{"compound": "tetragonal Zr5Ru4Pt", "space_group": "P4/mmm", "method": "r2SCAN", "reflectance (450 nm) [%]": 45, "reflectance (550 nm) [%]": 47, "reflectance (633 nm) [%]": 50, "reflectance (650 nm) [%]": 52}
{"compound": "rhombohedral La8AsP3Se4", "space_group": "R-3m", "method": "r2SCAN+rVV10", "reflectance (450 nm) [%]": 28, "reflectance (550 nm) [%]": 23, "reflectance (633 nm) [%]": 15, "reflectance (650 nm) [%]": 13}